Calculated properties

PBEsol run on Q³ α-cristobalite SiO₂(101) surface (4.9 SiOH nm⁻²), band of the N-N stretch of NH2 bonded to N (one mode per cell) at the reacting site after the step O-MoCl4* + N2H4 → O-MoCl3(NHNH2)* + HCl (earlier: MoCl5 binds at O-H and loses Cl as HCl), 1.6 nm² supercell (remark: not checked against measurements; the product may have lower forms) finished: infrared intensity I⊥ (per cell, field perpendicular to the surface plane) = 13 km/mol